formula & space group & theory & result \\
\hline
LaPuS$_4$Tl$_2$ & No. 10 & r2SCAN+rVV10 & field gradient Vzz (La) 6.23 ×10²¹ V/m²; field gradient's asymmetry (La) 0.21; quadrupole coupling size (La) 31.0 MHz; highest NQR line (La) 6.62 MHz \\
Mo$_2$V$_3$W$_3$ & No. 71 & r2SCAN & field gradient Vzz (Mo) -1.57 ×10²¹ V/m²; field gradient's asymmetry (Mo) 0.26; quadrupole coupling size (Mo) 0.833 MHz; highest NQR line (Mo) 0.246 MHz \\